compound & symmetry & system & method & remark & result \\
\hline
h-BN & P63/mmc & Be on B's site next to C on N's site, at the measured lattice, charge +1, spin 1/2, about Cs symmetry, nucleus: B with 3 N at 1.44 to 1.46 Å, 1.46 Å from the atom with the most spin, mean of 2 alike, the lower in isotropic coupling's size of 2 such & PBEsol on HSE06 geometries & - & isotropic ¹¹B hyperfine coupling constant -7.94 MHz; A$_{dip}$(¹¹B) (A∥ = A$_{iso}$ + 2A_dip) 1.79 MHz; nuclear quadrupole coupling constant of ¹¹B 3.44 MHz; spin density integrated over the atom's Voronoi cell 0.004 electrons \\
wurtzite AlN & P63mc & B on Al's site next to Ge on Al's site, charge 0, spin 1/2, about C1 symmetry, nucleus: B with 4 N at 1.58 to 1.69 Å, part of the defect, 3.14 Å from the atom with the most spin & PBEsol on HSE06 geometries & this charge is never the stable one & isotropic ¹¹B hyperfine coupling constant 24.9 MHz; A$_{dip}$(¹¹B) (A∥ = A$_{iso}$ + 2A_dip) 2.40 MHz; nuclear quadrupole coupling constant of ¹¹B -0.38 MHz; spin density integrated over the atom's Voronoi cell 0.021 electrons \\
beta-silicon nitride & P6$_{3}$/m, #176 & defect pair of B at the Si position and Ge at the Si position, charge 0, spin 1/2, about Cs symmetry, nucleus: B with 4 N at 1.58 to 1.69 Å, part of the defect, 1.69 Å from the atom with the most spin & r2SCAN on HSE06 geometries & in a test radical the isotropic part was over 25% off the all-electron value & isotropic ¹¹B hyperfine coupling constant -16.2 MHz; A$_{dip}$(¹¹B) (A∥ = A$_{iso}$ + 2A_dip) 1.50 MHz \\
sinoite (disilicon dinitride oxide) & - & defect pair of B at the Si position and O on the N site, charge +1, spin 1/2, about C1 symmetry, nucleus: B with 1 O at 1.35 Å and 2 N at 1.44 to 1.55 Å, part of the defect, 1.55 Å from the atom with the most spin & r2SCAN on HSE06 geometries & in a test radical the isotropic part was over 25% off the all-electron value & isotropic ¹¹B hyperfine coupling constant -21.5 MHz; A$_{dip}$(¹¹B) (A∥ = A$_{iso}$ + 2A_dip) 2.28 MHz \\
wurtzite gallium nitride & P6$_{3}$mc, #186 & defect pair of B at the Ga position and F at the N position, charge +1, spin 1/2, about C1 symmetry, nucleus: B with 3 N at 1.53 Å, part of the defect, 3.71 Å from the atom with the most spin & PBEsol on HSE06 geometries & this charge is never the stable one & isotropic ¹¹B hyperfine coupling constant -0.38 MHz; A$_{dip}$(¹¹B) (A∥ = A$_{iso}$ + 2A_dip) 0.56 MHz; nuclear quadrupole coupling constant of ¹¹B 3.39 MHz; spin density integrated over the atom's Voronoi cell 0.006 electrons \\